Task: estimate the PBEsol on r²SCAN+rVV10 geometries result for a freestanding (-111)-oriented monoclinic HfO2 (P21/c) thin film with a thickness of 6 cation layers (adsorbate-free, 2 In substituted for Hf and 1 O removed per 44 Å² cell, In at the film center) (remark: not checked against measurements).
Answer: solution energy (taking up bixbyite In2O3 and giving off monoclinic HfO2) 1.023 eV per In and unsigned change in vacuum-level step relative to the undoped film 0.12 eV